hydroxylated monoclinic HfO2(-111), with 2.3 terminal OH and 2.3 bridging OH per nm², reaction MoCl5 → MoCl4* + Cl*, 1.31 nm² cell, gas at 10 Pa by transition-state theory on ωB97M-V//r²SCAN+rVV10 (remark: r2SCAN+rVV10 missed its lab check on sticking probabilities; a higher saddle may lie on the way; an unconfirmed saddle; from a constrained structure, not a true saddle; other bonds change too; the saddle covers only part of the step; the saddle may be that of another motion) → log10 of the backward rate constant (s⁻¹) at 250 °C 4.3
TiN(111) + 1 ML O (next-layer N sites) + 1/3 ML H (on O), reaction Ru(tmm)(CO)3 → Ru(tmm)(CO)2* + CO (Ru(tmm)(CO)3 = tricarbonyl(trimethylenemethane)ruthenium) at a full inhibitor layer of 3-hexyne (bound by hexyne + H* → C6H11*; 3.1 per nm²), less one molecule per cell,, A = 1.62 nm² per cell by optB88-vdW//r²SCAN+rVV10 (remark: not checked against measurements; a spectator ligand has slipped on or left its metal; from a constrained structure, not a true saddle; the true top may be higher) → apparent activation energy relative to the separated reactants 2.27 eV, reaction barrier from the adsorbed state 2.92 eV, transition-state destabilization by the inhibitor (positive if raised), inhibited minus uninhibited surface at their respective best sites 1.36 eV